formula & symmetry & theory & remark & result \\
\hline
tetragonal Sr2SnTiO6 & P4/mmm, tetragonal & r²SCAN & - & ρ 5.707 g/cc; mean nearest-neighbour distance 2.131 Å; cell parameter a 3.999 Å; cell length c 7.966 Å; average Sn-site bond length (6 nearest neighbors) 2.019 Å \\
orthorhombic Sr2CrO4 & Fmmm, orthorhombic & r²SCAN & not the ground state & ρ 5.307 g/cc; mean nearest-neighbour distance 2.093 Å; cell parameter a 5.393 Å; b 5.394 Å; cell length c 12.53 Å; average Cr-site bond length (6 nearest neighbors) 1.923 Å \\
orthorhombic CuZnO2 & Pmma, orthorhombic & rev-vdW-DF2 & - & ρ 5.332 g/cc; mean nearest-neighbour distance 1.967 Å; cell parameter a 5.510 Å; b 5.526 Å; cell length c 3.292 Å; average Cu-site bond length (4 nearest neighbors) 1.954 Å \\
RuNiCu2Al4 & Pmmm & PBEsol & - & ρ 6.466 g/cc; mean nearest-neighbour distance 2.526 Å; cell parameter a 3.014 Å; b 5.791 Å; cell length c 5.808 Å; average Ru-site bond length (14 nearest neighbors) 2.709 Å \\